NH2/NH-terminated β-Si3N4(0001) (6.0 and 6.0 nm⁻², respectively), reaction N-H* + ZnMe2 → N-ZnMe* + CH4 (first ligand exchange), in-plane supercell area of 1.50 nm² | transition-state theory on HSE06-D3(BJ)//r²SCAN+rVV10 with a ωB97M-V cluster correction (remark: r2SCAN+rVV10 missed its lab check on barriers) | common logarithm of the reaction rate in s⁻¹ per open site under 1 Torr of reactant gas at 100 °C: -10.0 | common logarithm of the reaction rate in s⁻¹ per open site under 1 Torr of reactant gas at 200 °C: -7.6 | common logarithm of the reaction rate in s⁻¹ per open site under 1 Torr of reactant gas at 300 °C: -6.1 | common logarithm of the reaction rate in s⁻¹ per open site under 1 Torr of reactant gas at 400 °C: -5.0 | log10 k for the surface reaction of the adsorbed reactant (k in s⁻¹, 100 °C): -6.2 | log10 k for the surface reaction of the adsorbed reactant (k in s⁻¹, 200 °C): -2.3
H-terminated InN(000-1), reaction CH3(g) + H* → CH4(g) (abstraction by a radical) at a surface N atom, H adatoms at 0.75 per surface atom, 1.30 nm² cell | transition-state theory on r²SCAN+rVV10 (remark: this method missed its lab check on barriers) | common logarithm of the barrier-crossing frequency per free site, in s⁻¹, from the gas at 1 Torr and 400 °C: 2.2 | common logarithm of the barrier-crossing frequency per free site, in s⁻¹, from the gas at 1 Torr and 550 °C: 2.5 | common logarithm of the barrier-crossing frequency per free site, in s⁻¹, from the gas at 1 Torr and 700 °C: 2.8
otherwise Cl-saturated Ge(001)(2×1), reaction C2H4(g) → C2H4* (addition to dangling bonds; one C atom bonds to each site) at the two atoms of one dimer (bare Ge and bare Ge), A = 2.56 nm² per surface cell | transition-state theory on RPBE//r²SCAN+rVV10 (remark: r2SCAN+rVV10 missed its lab check on barriers) | common logarithm of the barrier-crossing frequency per free site, in s⁻¹, from the gas at 1 Torr and 400 °C: 1.5 | common logarithm of the barrier-crossing frequency per free site, in s⁻¹, from the gas at 1 Torr and 500 °C: 1.5 | log10 k (s⁻¹) for barrier crossing from the adsorbed state, 300 °C: 10.4 | log10 k (s⁻¹) for barrier crossing from the adsorbed state, 400 °C: 10.7 | log10 k (s⁻¹) for barrier crossing from the adsorbed state, 500 °C: 10.9
Cl-terminated Ge(001)-(2×1), reaction SiH2Cl2(g) + Cl* → H* + SiHCl3(g) (exchange with a surface group; the two bonds swap partners) at a surface Sn atom next to Ge, A = 2.56 nm² per surface cell | transition-state theory on RPBE//r²SCAN+rVV10 (remark: not checked against measurements) | common logarithm of the barrier-crossing frequency per free site, in s⁻¹, from the gas at 1 Torr and 300 °C: -16.1 | common logarithm of the barrier-crossing frequency per free site, in s⁻¹, from the gas at 1 Torr and 400 °C: -13.5 | common logarithm of the barrier-crossing frequency per free site, in s⁻¹, from the gas at 1 Torr and 500 °C: -11.7